Computed values

[vdW-DF2] tetragonal Cs2TaBr4I2 (space group #139): E_form = -1.68 eV per atom
[DFT-PBEsol] monoclinic CuAg3Zn2Si2S8 (space group #5): E_form = -0.54 eV per atom